{"compound": "F at the Σ5 (001) twist grain boundary in fcc Rh", "system": "0.72 nm² per solute atom", "method": "r2SCAN", "remark": "not checked against measurements", "free-surface segregation energy from a substitutional site in bulk Rh (negative if bound) (solute at its most stable site on either fracture surface) [eV]": -3.98}